First-principles data

- AuCu2 in I4/mmm, (110) surface, 4.3 Å film: N12 mean density of states in a window of roughly ±0.2 eV centred on E_F 0.329 states/eV per atom
- V₃W₃Cr₂, (010) thin film, approximately 8 Å in thickness, {110}-oriented in the parent tetragonal frame, tantalum in place of the outermost vanadium: DFT (PBEsol) (remark: doubtful) mean density of states in a window of roughly ±0.2 eV centred on E_F 0.845 states/eV per atom
- HfTiBi in Pnma, (100) surface, film thickness 10.9 Å: HSE06 hybrid DFT mean density of states in a window of roughly ±0.2 eV centred on E_F 0.540 states/eV per atom
- La5P4Sb in C2/m: r2SCAN meta-GGA mean density of states in a window of roughly ±0.2 eV centred on E_F 0.066 states/eV per atom
- Ti₃In₂ in R3̄m, (101̄1) surface, film thickness 7.8 Å: HISS mean density of states in a window of roughly ±0.2 eV centred on E_F 0.455 states/eV per atom, spin polarisation near the Fermi level -22.48 %, largest atomic spin magnetic moment 1.487 Bohr magnetons
- Co₄Pt₄Ni in I4/mmm: PBEsol+SOC mean density of states in a window of roughly ±0.2 eV centred on E_F 1.013 states/eV per atom, largest atomic spin magnetic moment 1.771 Bohr magnetons, magnitude of the largest atomic orbital magnetic moment 0.061 Bohr magnetons
- V7Sn in I4/mmm, (100) surface, 4.3 Å film: HSE06 hybrid DFT mean density of states in a window of roughly ±0.2 eV centred on E_F 0.621 states/eV per atom
- niobium gallium carbide (Nb₂GaC) in R3̄m, (112̄0) surface, film thickness 7.8 Å: r2SCAN meta-GGA mean density of states in a window of roughly ±0.2 eV centred on E_F 0.620 states/eV per atom